Co [P63/mmc], cleavage through a sheet of Te on Co sites in the (0001) plane, 4.78 Te per nm² or 1 per 4 primitive cells of the plane, neutral cell, cut between atomic planes 1.98 Å apart | GGA-PBEsol | rigid separation energy (at a rigid opening of 2.2 Å): 3.495 J/m² | rigid separation energy (rigidly separated, far apart): 3.741 J/m²
Cu [Fm-3m], cleavage through a sheet of W on Cu sites in the (111) plane, 4.52 W per nm² or 1 per 4 primitive cells of the plane, neutral cell, cut between atomic planes 2.06 Å apart | r²SCAN | rigid separation energy (at a rigid opening of 2.2 Å): 3.134 J/m² | rigid separation energy (rigidly separated, far apart): 3.405 J/m²